* cubic BaF2 [Fm-3m], (111) surface, 14.5 Å film: PBE average nearest-neighbor distance 2.685 angstrom, separation of the film's two opposite outermost atomic planes 12.47 angstrom, shortest interatomic distance 2.674 angstrom
* (11-20) Si3C surface [P3m1], 10.1 Å thick layer: r²SCAN average nearest-neighbor distance 1.990 angstrom, separation of the film's two opposite outermost atomic planes 9.885 angstrom, shortest interatomic distance 1.814 angstrom
* (11-20) InGaAl2P4 surface [R3m], 5.9 Å thick layer: PBEsol average nearest-neighbor distance 2.363 angstrom, separation of the film's two opposite outermost atomic planes 4.659 angstrom, shortest interatomic distance 2.314 angstrom
* (110) B2 ScRu surface, 9.1 Å thick layer: PBE average nearest-neighbor distance 2.722 angstrom, separation of the film's two opposite outermost atomic planes 6.694 angstrom, shortest interatomic distance 2.717 angstrom
* (11-20) Hg2SeTe surface [P3m1], 8.8 Å thick layer: LDA average nearest-neighbor distance 2.624 angstrom, separation of the film's two opposite outermost atomic planes 7.370 angstrom, shortest interatomic distance 2.565 angstrom
* (100) Zn5S2Se2Te surface [Imm2], 8.0 Å thick layer: r²SCAN average nearest-neighbor distance 2.365 angstrom, separation of the film's two opposite outermost atomic planes 7.087 angstrom, shortest interatomic distance 2.277 angstrom
* rutile TiO2 [P42/mnm], (100) surface, 11.6 Å film: PBE average nearest-neighbor distance 1.889 angstrom, separation of the film's two opposite outermost atomic planes 11.22 angstrom, shortest interatomic distance 1.850 angstrom
* Ta6C2N [P312], (11-20) surface, 10.8 Å film: PBE average nearest-neighbor distance 2.120 angstrom, separation of the film's two opposite outermost atomic planes 9.458 angstrom, shortest interatomic distance 2.026 angstrom
* YNbO4 [P2/c], (001) surface, 5.3 Å film: r²SCAN average nearest-neighbor distance 1.924 angstrom, separation of the film's two opposite outermost atomic planes 4.555 angstrom, shortest interatomic distance 1.833 angstrom
* CdZnO2 [R3m], (11-20) surface, 10.1 Å film: PBEsol average nearest-neighbor distance 1.980 angstrom, separation of the film's two opposite outermost atomic planes 8.934 angstrom, shortest interatomic distance 1.859 angstrom
* (010) HfWO4 surface [Cmmm], 3.5 Å thick layer: PBE average nearest-neighbor distance 2.004 angstrom, separation of the film's two opposite outermost atomic planes 2.442 angstrom, shortest interatomic distance 1.960 angstrom
* Bi5SbTe9 [Cm], two-dimensional crystal, N = 2 layers: r²SCAN+D3(BJ) average nearest-neighbor distance 3.070 angstrom, separation of the outermost nuclei along the surface normal 18.02 angstrom, mean spacing of neighbouring layers 10.49 angstrom
* (100) yttrium tantalate surface [I-4m2], 8.0 Å thick layer: PBE average nearest-neighbor distance 1.981 angstrom, separation of the film's two opposite outermost atomic planes 6.922 angstrom, shortest interatomic distance 1.826 angstrom
* (11-20) PbSnSSe surface [R3m], 8.5 Å thick layer: PBE average nearest-neighbor distance 2.720 angstrom, separation of the film's two opposite outermost atomic planes 6.637 angstrom, shortest interatomic distance 2.640 angstrom
* BiSbSeTe2 [R3m], two-dimensional crystal, N = 3 layers: PBE+D3(BJ) average nearest-neighbor distance 2.982 angstrom, separation of the outermost nuclei along the surface normal 27.00 angstrom, mean spacing of neighbouring layers 9.834 angstrom
* (010) ZrGa2 surface [Cmmm], 19.5 Å thick layer: PBE average nearest-neighbor distance 2.799 angstrom, separation of the film's two opposite outermost atomic planes 17.51 angstrom, shortest interatomic distance 2.758 angstrom
* (11-20) ScAlN2 surface [R-3m], 4.5 Å thick layer: PBEsol average nearest-neighbor distance 2.055 angstrom, separation of the film's two opposite outermost atomic planes 3.089 angstrom, shortest interatomic distance 1.963 angstrom
* TiGeO4 [Cmmm], (010) surface, 9.8 Å film: PBE average nearest-neighbor distance 1.900 angstrom, separation of the film's two opposite outermost atomic planes 9.018 angstrom, shortest interatomic distance 1.827 angstrom
* (100) TaVN2 surface [Imm2], 7.2 Å thick layer: PBE average nearest-neighbor distance 2.056 angstrom, separation of the film's two opposite outermost atomic planes 5.668 angstrom, shortest interatomic distance 1.968 angstrom
* (010) nickel trialuminide surface [C2/m], 6.9 Å thick layer: PBEsol average nearest-neighbor distance 2.528 angstrom, separation of the film's two opposite outermost atomic planes 5.761 angstrom, shortest interatomic distance 2.403 angstrom
* (11-20) ScCu2AlO4 surface [P-3m1], 6.0 Å thick layer: LDA average nearest-neighbor distance 1.823 angstrom, separation of the film's two opposite outermost atomic planes 4.627 angstrom, shortest interatomic distance 1.769 angstrom
* (100) PdNiGe2 surface [Pmn21], 7.0 Å thick layer: PBEsol average nearest-neighbor distance 2.366 angstrom, separation of the film's two opposite outermost atomic planes 5.251 angstrom, shortest interatomic distance 2.290 angstrom
* (010) ZrWSi surface [Ima2], 12.5 Å thick layer: PBEsol average nearest-neighbor distance 2.566 angstrom, separation of the film's two opposite outermost atomic planes 11.19 angstrom, shortest interatomic distance 2.356 angstrom
* GST124 [R3m], two-dimensional crystal, layer number N = 1: rev-vdW-DF2 average nearest-neighbor distance 2.974 angstrom, separation of the outermost nuclei along the surface normal 11.14 angstrom, lattice parameter a 4.231 angstrom